First-principles data

With PBE, we obtain for the (100) face of ordered Sn0.5Ge0.5O2 (P-421m, No. 113) (7.0 Å slab) an electron affinity of 6.30 eV.

Calculations on a neutral arsenic vacancy (site 3 of 6) in Ga5AlAs6 (P3m1, No. 156) (48-atom supercell, referenced to the pure elements) with PET-OMat-S+D3(BJ) (machine-learned potential) yield a defect formation enthalpy ΔH_f of 2.94 eV.

Calculations on a neutral As-on-In antisite (next to 3 As and 1 Sb) in In2Ga2SbAs3 (R3m) (32-atom cell, from the pure elements) with vdW-DF-cx (remark: doubtful: it includes the strain energy of another functional's geometry) yield a defect formation enthalpy ΔH_f of 1.48 eV.

With PBE, we obtain for the (110) face of CrAu4 (I4/m, No. 87) (4.6 Å slab) a DOS within ~0.2 eV of E_F of 0.536 states/eV per atom, a near-E_F spin polarization of 47.29 % and a largest local spin magnetic moment μ_spin of 3.404 μB.